First-principles data

Crystal & Symmetry & System & Method & Remark & Result \\
\hline
a-InGaZnO$_4$ & - & In atom (bonded to 5 O and 1 H; to 6 O without the defect; 2.18 Å from the defect) at an O vacancy holding two H (charge +2; as one H on metal and a hydroxyl; the missing O was bonded to 3 In and 1 Zn; nearest metals In at 2.0 Å, In at 2.3 Å, In at 2.4 Å, Zn at 2.4 Å and Zn at 3.0 Å) & r2SCAN & such values missed their lab check, which had only other elements; a learned potential made the glass & quadrupole coupling C_Q of ¹¹⁵In 201 MHz; field-gradient asymmetry η 0.69 \\
electron-induced heterolytic cleavage Si$_2$Br$_6$ → SiBr$_3$SiBr$_2$⁺ + Br⁻ in the gas phase & - & parent molecule: hexabromodisilane & r²SCAN-D4//ωB97X-D3(BJ) & not checked against measurements & thermochemical threshold energy at 0 K 7.77 eV \\
second transition state in the aqueous oxidation of the Si-H bond of Si(SiH3)3-H (a cluster model of silicon) by HO2⁻ & - & 3 further explicit waters, etchant at 1 mol/L, multistep oxidation; at this point: H-O forms, Si-H breaks, O-O breaks and H transfer & B3LYP-D4/C-PCM & - & Si-H distance (bond to the leaving group) 1.613 Å; magnitude of the imaginary frequency 649 cm-1 \\
gaseous CaMe2 & - & name: dimethylcalcium & binary-encounter-Bethe (BEB) theory on Hartree-Fock orbitals with an ωB97M-V threshold & not checked against measurements & total electron-impact ionization cross section at 8 eV 0.137 Å²; total electron-impact ionization cross section at 10 eV 0.919 Å²; total electron-impact ionization cross section at 12 eV 1.85 Å²; total electron-impact ionization cross section at 15 eV 3.65 Å²; total electron-impact ionization cross section at 20 eV 6.35 Å²; total electron-impact ionization cross section at 30 eV 9.43 Å² \\
adsorbate-free Al (111) facet & - & O atom (bonded to 2 O, and to Al of the surface) of intact adsorbed O3, adsorbed at a surface density of 0.91 × 10¹⁴ per cm² & r²SCAN on r²SCAN+rVV10 geometries & at best metastable, as a reacted form is lower & Bader charge of O (ground state) -0.32 e; Bader charge of O (with the core hole, counting its charge) -0.25 e; adsorbate's gain of Bader electrons with the core hole (which overstates the charge transfer) 0.91 \\
isolated Mn⁰–Cs⁰ atom pair & - & most stable electronic state found, E = 0 for the dissociated atoms & scalar-relativistic LDA & not checked against measurements & interaction energy (2.2 Å apart) 0.745 eV; interaction energy (2.4 Å apart) 0.145 eV; interaction energy (2.6 Å apart) -0.211 eV; interaction energy (2.8 Å apart) -0.421 eV; interaction energy (3 Å apart) -0.519 eV; interaction energy (3.25 Å apart) -0.571 eV \\
gas-phase ion-pair formation e⁻ + InMe(dmp) → In(dmp)⁺ + CH3⁻ + e⁻ & - & dmp: 3-dimethylaminopropyl & r²SCAN-D4//ωB97X-D3(BJ) & not checked against measurements & thermochemical threshold energy at 0 K 7.49 eV \\
the gas-phase dissociative ionization e⁻ + GaF3(PMe3) → GaF2(PMe3)⁺ + F + 2 e⁻ & - & - & r²SCAN-D4//ωB97X-D3(BJ) & not checked against measurements & thermochemical threshold energy at 0 K 11.78 eV \\
gas-phase dissociation Mo(EtCp)(CO)2(NO)⁺ → Mo(CO)2(NO)⁺ + EtCp & - & - & ωB97M-V//ωB97X-D3(BJ) & not checked against measurements; the double hybrid and the other functionals disagree & dissociation energy at 0 K 4.41 eV \\
interstitial Cu at the Σ13 (510)[001] symmetric tilt grain boundary in diamond-cubic Si & - & charge +1, one solute atom per 1.51 nm² & PBEsol & not checked against measurements; no finite-size charge correction & segregation energy from an interstitial site in bulk Si (negative if bound) (most stable site) -0.39 eV \\
2H-WS2 & P63/mmc & interstitial N & DD-RSH-CAM & a lower state may be missing; this method missed its lab check & highest stable charge 0.00 e; lowest stable charge -1 e \\
4H-SiC(0001) that is otherwise covered with H & - & reaction NH2* → NH* + H* (decomposition of an adsorbed fragment; the group's H moves to a surface Si atom that is two bonds from its site) at two neighbouring top atoms (Si-NH2 and bare Si), A = 0.98 nm² per surface cell & r²SCAN+rVV10 & this method missed its lab check on barriers & activation barrier 1.76 eV; reverse barrier 0.72 eV \\
β-Si3N4(0001) with 6.0 OH and 6.0 NH per nm², carrying the product of O-H* + Ru(EtCp)2 → O-Ru(EtCp)* + EtCpH & - & reaction Ru(EtCp)* + H2 → RuH* + EtCpH, A = 1.50 nm² per cell & HSE06-D3(BJ)//r²SCAN+rVV10 & not checked against measurements; the slab has a lower form & reaction energy (from the separated reactants to the adsorbed products) 0.16 eV; reaction energy (from the separated reactants to the separated products, with the surface annealed) 3.00 eV \\
H elimination from adsorbed cyclo[CH(SiH)CHCHCHCH] to adsorbed cyclo[CH(Si)CHCHCHCH] plus adsorbed H on the Si-terminated CoSi$_2$(111) surface & - & - & harmonic transition-state theory on r²SCAN+rVV10//rev-vdW-DF2 & the same calculation in rev-vdW-DF2 missed its lab check on barriers & log10 of the forward rate constant in s⁻¹ (200 °C) 3.4; log10 of the forward rate constant in s⁻¹ (300 °C) 5.1; log10 of the forward rate constant in s⁻¹ (400 °C) 6.2; log10 of the backward rate constant in s⁻¹ (300 °C, per site at unit coverages) 1.6 \\
Zr2Si & I4/mcm & Zr on Si's site & r²SCAN + defect scattering theory & not checked against measurements & residual resistivity in the dilute limit (averaged over directions) 78.9 μΩ cm per at.%; residual resistivity in the dilute limit (along a) 97.8 μΩ cm per at.%; residual resistivity in the dilute limit (along c) 41.1 μΩ cm per at.% \\
O(2×2)/Ru(0001) surface with hcp-site O at 1/4 ML coverage & - & Ru atom (in C9H9O3Ru; bonded to 7 C) of the adsorbed product of the step Ru(dmbd)(CO)3 → C9H9O3Ru* + H* (Ru(dmbd)(CO)3 dissociates at a C-H bond of one of the diene's methyls; dmbd = 2,3-dimethylbutadiene), adsorbed at a surface density of 0.99 × 10¹⁴ per cm² & r²SCAN ΔSCF on r²SCAN+rVV10 geometries & not checked against measurements; the product may have lower forms; less sure for a transition metal in a compound & core-level Ru 3d5/2 binding-energy shift (relative to Ru bonded to 7 C in gaseous Ru(dmbd)(CO)3, after adding the adsorbate-free surface's work function) -1.31 eV; initial-state part of the Ru 3d5/2 shift (relative to Ru bonded to 7 C in gaseous Ru(dmbd)(CO)3, after adding the adsorbate-free surface's work function) 1.16 eV; final-state (screening) part of the Ru 3d5/2 shift (relative to Ru bonded to 7 C in gaseous Ru(dmbd)(CO)3, after adding the adsorbate-free surface's work function) -2.47 eV \\
amorphous In-Zn-O with In:Zn = 1:5 & - & O atom (neighbours Zn at 1.99 Å (which has 4 O), Zn at 2.03 Å (4 O), Zn at 2.06 Å (3 O), Zn at 2.15 Å (4 O), Zn at 2.41 Å (4 O); 3.36 Å from the defect) at an O vacancy holding one H (charge +1; as H on metal; the missing O was bonded to 4 Zn; nearest metals Zn at 2.0 Å, Zn at 2.1 Å, Zn at 2.2 Å, Zn at 2.6 Å and Zn at 3.6 Å) & LAK on r²SCAN geometries & such values missed their lab check; a learned potential made the glass; includes a lasting rearrangement of the glass & quadrupole coupling C_Q of ¹⁷O 2.08 MHz; field-gradient asymmetry η 0.71 \\
the aqueous conversion of [Hf(C2H4NO2)2(OH)2(H2O)] (pentagonal bipyramidal, singlet, ligand bound by 2 amine N and 2 carboxyl O) to [Hf(C2H4NO2)(C2H5NO2)(OH)3(H2O)] (capped octahedral, singlet, ligand bound by 1 amine N and 2 carboxyl O, protonated at amine N) & - & balanced by liquid water; ligand, in any protonation state: glycinate & LC-ωPBE-D3(BJ)/SMD//B3LYP-D4 with no outer waters & not checked against measurements & standard Gibbs energy change at 25 °C 25.4 kJ/mol \\
N on O's site in amorphous In-Zn oxide (In:Zn = 1:1) & - & at an O site originally bonded to Zn at 1.97 Å, In at 2.17 Å, In at 2.17 Å, In at 2.22 Å & HSE06 & a learned potential made the glass; not checked against measurements, and a related check on crystals missed; a single hole may be bound too weakly; one site in one model & transition level below conduction band (+1/0) 0.35 eV; transition level below conduction band (0/-1) 0.66 eV; transition level above valence band (+1/0) 1.51 eV; transition level above valence band (0/-1) 1.21 eV \\
one Ir atom on free-standing monolayer 1T-ZrS2 with two S vacancies, one in each face and as close as they can be & - & - & rev-vdW-DF2 on r²SCAN+rVV10 geometries & not checked against measurements; the empty opening is metastable; leaving the opening costs more & barrier to pass through the sheet from where it lands 1.54 eV \\
monoclinic HfO2 & P21/c & Te on O's site, on the O site with 3 Hf neighbours at a mean 2.08 Å, net spin 1 μB at charge +3 and 0 μB at charge +2, in a metastable form at charge +3 & DD-r²SCAN & it has rearranged away from the named sites; one charge is never the lowest (negative U); the host also self-traps holes; such values missed their lab check & emission width at 0 K (hole capture at charge +2) 0.49 eV \\
Al8Mo3 & C2/m & jump of one host Al atom into a neighboring Al vacancy, 2.69 Å jump with fractional vector 0.04, -0.5, -0.19, from the 4i Al site whose nearest neighbor is Al at 2.65 Å to the 4i Al site whose nearest neighbor is Al at 2.68 Å, cell with β = 101° & PBEsol + a wind-force scattering model & the same calculation in r2SCAN missed its lab check; the scattering model may not suit this case; may be far off, as the crystal has few carriers; the calculated sign isn't robust; its sign is often wrong in transition metals & electron-wind coefficient K, the wind's effective charge times the resistivity (negative if pushed along the electron flow) (current along the jump) -456 μΩ cm \\
isolated Ru adatom on Co(0001) with 25% Ge in the top layer & - & - & r²SCAN+rVV10 & not checked against measurements; functionals disagree on its spin; the added element's arrangement is assumed & hopping diffusion barrier in the easiest direction 0.330 eV; barrier for exchange with a surface atom 0.657 eV \\
amorphous phase of In-Ga-Zn-O with 3:1:2 cation stoichiometry & - & In atom (bonded to 5 O at 2.04 to 2.21 Å), pristine, quenched model 6 & r2SCAN & such values missed their lab check, which had only other elements; a learned potential made the glass & quadrupole coupling C_Q of ¹¹⁵In -336 MHz; field-gradient asymmetry η 0.72 \\